DFT results

rev-vdW-DF2 predicts that NO₂ adsorbed on the clean Cu(111) surface (molecular adsorption, coverage 1.14 nm⁻²) (remark: the same calculation in r2SCAN+rVV10 missed its lab check) has an adsorption energy E_ads (negative = exothermic) of -1.60 eV.